DFT results

[optB88-vdW] FeB-type HfSi (100), 13.8 Å thick film: surface energy = 2.6 J/m2